| Compound | Space group | Case | Theory | Remark | Result |
|---|---|---|---|---|---|
| Ga2SeS | - | sheet, -1% uniaxial strain along a shortest lattice vector | DFT (PBE) | doubtful | ionization potential (IP) 5.9 eV |
| AuAg | Imma, orthorhombic | - | PET-OMat-S (machine-learned potential) | - | total energy with respect to the R-3m-ordered phase -11.52 meV atom⁻¹ |
| Mo2Ru2NiSi4 | P3m1, trigonal | - | DFT (PBE) | doubtful: it includes the strain energy of another functional's geometry | formation energy per atom 0.0 eV/atom |
| InB7N8 | Cm, monoclinic | - | PET-MAD-S 1.6+D3(BJ) (machine-learned potential) | - | Voigt–Reuss–Hill shear modulus 54.61 GPa; E_VRH 131.1 GPa; Voigt-Reuss-Hill Poisson ratio ν_VRH 0.201 |
| GeSi2O6 | C222, orthorhombic | +1.5% [001] uniaxial strain | DFT (PBEsol) | - | strain energy 0.685 meV atom⁻¹; σ_uniaxial (tensile > 0) 1.045 GPa |
| Cr2WHfN4 | P3m1 | - | DFT (PBEsol) | doubtful | volume 9 Å³/atom |
| CdAl2Te4 | Fd-3m, cubic | - | HSE06@PBE | - | calculated band gap 1.3 eV |
| HfSnGe2O8 | I-4, tetragonal | - | MACE-MPA-0 (machine-learned potential) | - | wavenumber of the lowest-lying optical phonon at the Brillouin zone centre (negative if imaginary) 118.4 cm⁻¹ |
| Zn2InAlO5 | P63/mmc, hexagonal | (0001) in-plane biaxial strain of -1% | DFT (r2SCAN) | - | calculated lowest direct bandgap 2.129 eV |
| tin dioxide | - | two-dimensional structure, uniaxially strained in-plane by -1%, normal to a shortest lattice vector | rigid-ion Morse (force field) | - | strain energy 1.410 meV atom⁻¹; uniaxial membrane stress (negative in compression) -1.501 N/m |
| lithium arsenide | Fm-3m, cubic | - | r2SCAN+D3(BJ) | - | Voigt-Reuss-Hill Poisson ratio ν_VRH 0.156; longitudinal sound velocity v_l (polycrystalline) 5.757 km/s; v_t (polycrystal) 3.675 km/s; Debye characteristic temperature from elastic data 500.7 K |
| Pb2ZrTiO6 | R3m | - | DFT (r2SCAN) | - | formation energy per atom -2.7 eV/atom |